DFT results

aluminum monoxycarbide (space group I$\bar{4}$2d) was studied in SevenNet-0 (machine-learned potential), where its formation energy per atom equals -1.30 eV per atom.
Ta$_{2}$Nb (space group Fd$\bar{3}$m) was studied in HSE06, where its formation energy per atom equals 0.13 eV per atom.
Within BEEF-vdW, AuAg2In (space group I-4m2) is found to have a formation energy per atom of -0.08 eV per atom.
Within r2SCAN, Ba4Zn5Bi (space group C2/m) is found to have a formation energy per atom of -0.31 eV per atom.
Within HSE06, RhLaGe (space group I4$_{1}$md) (remark: doubtful: it includes the strain energy of another functional's geometry) is found to have a formation energy per atom of -1.03 eV per atom.
Within SevenNet-l3i5 (machine-learned potential), SmKTe$_{2}$ (space group R$\bar{3}$m) is found to have a formation energy per atom of -1.44 eV per atom.
Within PET-OMat-S (machine-learned potential), ReLi$_{2}$Br$_{6}$ (space group R$\bar{3}$) (remark: not the ground state; doubtful: it includes the strain energy of another functional's geometry) is found to have a formation energy per atom of -1.00 eV per atom.
InYSe$_{2}$ (space group R3m) was studied in PBEsol (remark: doubtful: it relaxed to a cell whose proportions differ from the given one's by over 8%), where its formation energy per atom equals -1.27 eV per atom.
LiSeO$_{3}$F (space group C2/m) was studied in rVV10, where its formation energy per atom equals -1.33 eV per atom.
Within HSE06, Zr$_{3}$N$_{2}$ (space group R$\bar{3}$m) is found to have a formation energy per atom of -1.54 eV per atom.
Within PET-OMAD-S (machine-learned potential), CsPbIrH6 (space group P3m1) is found to have a formation energy per atom of -0.20 eV per atom.
SnCuAg (space group Imm2) was studied in PBEsol, where its formation energy per atom equals 0.07 eV per atom.
MnC2N2SeS (space group Cm) was studied in optB86b-vdW (remark: not the ground state; doubtful: it includes the strain energy of another functional's geometry), where its formation energy per atom equals 0.11 eV per atom.
GaAlZnSe$_{2}$STe (space group P1) was studied in r2SCAN, where its formation energy per atom equals -0.81 eV per atom.
SnZn$_{2}$AuBa (space group I4mm) was studied in r2SCAN+SOC, where its formation energy per atom equals -0.51 eV per atom.
PdScAs (space group F$\bar{4}$3m) was studied in r2SCAN, where its formation energy per atom equals -1.15 eV per atom.